Computed values

Calculations on CdCs$_3$I$_4$NO$_3$ in Pnma with DFT (r2SCAN) yield a r2SCAN gap without the coupling of 3.61 eV.
Calculations on CN$_3$S$_3$Sc$_8$ in R-3m with DFT (r2SCAN) yield an electrons per atom (filled shells, Sc 3d) of 1.7, a band centre from the Fermi level (filled shells, Sc 3d) of -3.12 eV, an electrons per atom (filled shells, C 2p) of 3.5, a band centre from the Fermi level (filled shells, C 2p) of -2.59 eV, an electrons per atom (filled shells, N 2p) of 4.3 and a band centre from the Fermi level (filled shells, N 2p) of -4.17 eV.
With r2SCAN+rVV10, we obtain for ordered Cs$_{0.5}$K$_{0.5}$CaAs in P4mm an energy above hull of 13 meV/atom, a cohesive energy of 3.09 eV/atom and a density of 3.20 g/cm³.
With hybrid DFT (HSE06), we obtain for C$_{16}$H$_{48}$Si$_8$ in P-1 a calculated least direct gap of 4.49 eV and a calculated band gap with spin-orbit coupling of 4.43 eV.
Calculations on Ga$_7$Sn$_6$ in R-3m with DFT (r2SCAN) yield a volume of 22.8 Å³/atom.
With r2SCAN+rVV10, we obtain for La$_3$Pt$_2$ in R-3m a formation energy of -0.93 eV/atom.
With DFT (r2SCAN), we obtain for Pa3SiN6 in Cmc21 a hole mass (along a) of 3.5 m_e, a hole mass (along c) of 3.9 m_e and a hole mass (along b) of 33 m_e.
Calculations on Li3PaTi4O12 in Im-3 with r2SCAN shifted to the HSE06 gap yield an onset of direct absorption at 10 per μm of 3.81 eV, a direct absorption at 589 nm of 0.00 per μm and an efficiency of an ideal solar cell 0.5 μm thick by direct absorption of 1.4 %.
Calculations on Ba$_2$Ga$_3$Pt$_4$Si in P-4m2 with DFT (r2SCAN) yield a states at the Fermi level per eV per atom of its element (Ba 5d) of 0.51, a states at the Fermi level per eV per atom of its element (Pt 5d) of 0.35, a states at the Fermi level per eV per atom of its element (Ga 4s) of 0.088, a states at the Fermi level per eV per atom of its element (Ga 4p) of 0.47 and a states at the Fermi level per eV per atom of its element (Si 3p) of 0.77.
Calculations on C$_{12}$H$_{24}$HgI$_2$O$_6$ in C2/m with hybrid DFT (HSE06) yield a calculated band gap of 4.18 eV.
Calculations on La2Au4GeSi3 in P-4m2 with DFT (r2SCAN) yield a states at the Fermi level of 0.29 per eV per atom.
With DFT (r2SCAN), we obtain for Mg$_2$Pd$_3$Sc$_2$ in R-3m a field gradient Vzz (Sc) of 3.70 ×10²¹ V/m², a field gradient's asymmetry (Sc) of 0.00, a quadrupole coupling size (Sc) of 19.7 MHz, a highest NQR line (Sc) of 4.22 MHz, a field gradient Vzz (Mg) of -1.59 ×10²¹ V/m² and a field gradient's asymmetry (Mg) of 0.00.
With DFT (r2SCAN), we obtain for GaNV$_2$ in R-3m a colour CIELAB (L*) of 77, a colour CIELAB (a*) of 5, a colour CIELAB (b*) of 2 and a colour CIELAB (C*) of 6.
With DFT (r2SCAN), we obtain for Mg$_3$NY$_3$ in Fd-3m a calculated band gap of 0.00 eV.
With DFT (r2SCAN), we obtain for HfPd$_4$Zn$_3$ in Pmma a width of hyperbolic range of 0.00 eV and a mean interband ε2 from 800 to 2500 nm of 44.
With DFT (r2SCAN), we obtain for Ag$_2$BiS$_4$Y in P2/m an elastic constant (C11) of 74.4 GPa, an elastic constant (C12) of 51.6 GPa, an elastic constant (C13) of 54.8 GPa, an elastic constant (C22) of 123 GPa, an elastic constant (C23) of 54.1 GPa and an elastic constant (C33) of 113 GPa.